| Crystal | Symmetry | System | Theory | Mean surface excess energy per unit area [J m-2] | Mean direction-averaged surface stress (tensile positive) [N/m] |
|---|---|---|---|---|---|
| (101)-oriented Al8Mn4Zr surface | #139 | top layer Al, then Al and Mn2Al2 and, on the other side, top layer ZrMn2Al2, then Al | r2SCAN meta-GGA | 1.72 | 0.1 |